Simulation summary

We ran r2SCAN molecular dynamics on the recoil ejection of NH from the surface of β-Si3N4(0001) with 6.0 F and 6.0 NH per nm² (kick 50° from the outward normal at a random open azimuth to the group NH as a whole, which has 2 N-Si bonds to the surface and whose N lies 1.32 Å below the highest atom, 1.50 nm² cell at 0 K, one trajectory after a recoil of 11.63 eV) and found that its rise of the NH (at 7.16 fs) is 0.52 Å, its rise of the NH (at 19.71 fs) is 1.01 Å, its rise of the NH (at 43.71 fs) is 1.51 Å, its rise of the NH (at 64.84 fs) is 2.02 Å, its rise of the NH (at 80.56 fs) is 2.52 Å and its rise of the NH (at 94.06 fs) is 3.04 Å.